Calculated properties

compound; symmetry; functional; remark; mixing enthalpy with respect to R3m CdZnIn4O8 and R3m CdZnAl4O8 [meV/atom]
CdZnAlIn3O8; R3m; DFT (r2SCAN); doubtful: the cell and its end members may not have kept one structure; 59.78
CdZnAl2In2O8; Cm; r2SCAN+rVV10; -; 71.65